Compound, Functional, Remark, Activation energy from the adsorbed reactant [eV]
CFO* dissociation to CO* + F* at the (111) surface of platinum, r²SCAN+rVV10//rev-vdW-DF2, the same calculation in rev-vdW-DF2 missed its lab check, 0.27